First-principles data

At the transition-state theory on r2SCAN+rVV10 level, tetrakis(dimethylamido)hafnium adsorbed on a full inhibitor layer of benzotriazole (bound by benzotriazole + OH* → C6H4N3* + H2O; 4.2 per nm²) on amorphous HfO2 with 6.7 OH per nm² (1.19 nm² cell) (remark: not checked against measurements; one patch of a glass that a learned potential made; with estimated vibrations) shows a molecular desorption activation energy from the local Arrhenius slope at 250 °C of 0.74 eV, a log10(A_des / s⁻¹) for molecular desorption at 250 °C of 19.1, a 150 °C rate constant for desorption as the intact molecule, as log10(k/s⁻¹) of 10.2, a 250 °C rate constant for desorption as the intact molecule, as log10(k/s⁻¹) of 11.9 and a 350 °C rate constant for desorption as the intact molecule, as log10(k/s⁻¹) of 13.1. According to rev-vdW-DF2//r2SCAN+rVV10, an inhibitor layer of dichlorodimethylsilane (bound by SiMe2Cl2 → SiC2H6Cl* + Cl*) on bare (111) face of copper (slab cell with a surface area of 1.48 nm²) (remark: r2SCAN+rVV10 missed its lab check on layers' densities and losses; this layer may not form) has a differential reaction energy per molecule between coverages of 0 and 0.7 nm⁻² of -0.73 eV. At the rev-vdW-DF2//r2SCAN+rVV10 level, the reaction [C6H5N]H* + Mn(iPr-amd)2 → [C6H5N]Mn(iPr-amd)* + HiPr-amd (Mn(iPr-amd)2 = bis(N,N'-diisopropylacetamidinato)manganese) at a full inhibitor layer of aniline (bound by aniline → C6H6N* + ½ H2; 4.5 per nm²), less one molecule per cell, on clean TiN(100) (slab cell with a surface area of 1.78 nm²) (remark: not checked against measurements; the separated products may be too high) shows an overall reaction energy, separated reactants to separated products of 1.22 eV. According to transition-state theory on optB88-vdW//r2SCAN+rVV10, the reaction RuCpEt(CO)2 → Ru(C5H5)Et(CO)* + CO (RuCpEt(CO)2 = dicarbonyl(cyclopentadienyl)(ethyl)ruthenium) at a full inhibitor layer of acetic acid (bound by AcOH + OH* → C2H3O2* + H2O; 3.4 per nm²), less one molecule per cell, on amorphous SiO2 with 4.1 OH per nm² (1.45 nm² cell, gas at 10 Pa) (remark: not checked against measurements; an unconfirmed saddle; one patch of a glass that a learned potential made; the slab has a lower form; with estimated vibrations) has a log10 of the rate constant from the adsorbed state in s⁻¹ at 250 °C of -7.4. At the optB88-vdW//r2SCAN+rVV10 level, Co(CO)3(NO) adsorbed on a full inhibitor layer of (dimethylamino)trimethylsilane (bound by SiMe3(NMe2) → SiC5H14N* + ½ H2; 1.9 per nm²) on bare Ru(0001) (1.57 nm² cell) (remark: not checked against measurements; it binds more strongly between the inhibitors) shows an energy of molecular adsorption, with negative values meaning bound of -0.49 eV. According to optB88-vdW//r2SCAN+rVV10, the reaction ZrCp(NMe2)3 → Zr(C5H5)(NMe2)2* + NMe2* (ZrCp(NMe2)3 = (cyclopentadienyl)tris(dimethylamido)zirconium) at a full inhibitor layer of butanethiol (bound by BuSH → C4H9S* + ½ H2; 6.1 per nm²) on bare (110) face of tungsten (slab cell with a surface area of 1.48 nm²) (remark: not checked against measurements; a surface atom is drawn up, over an unknown barrier; from a constrained structure, not a true saddle) has a transition-state level, with the zero of energy at the separated reactants of 9.23 eV, an activation barrier from the adsorbed state of 9.92 eV and a transition-state energy difference between the inhibited and uninhibited surfaces (inhibited − uninhibited, each at its best site) of 11.78 eV.